DFT results

Within PET-OMat-S (machine-learned potential), CaPb intermetallic [P4/mmm, #123] is found to have a cell volume per atom of 30 Å3/atom.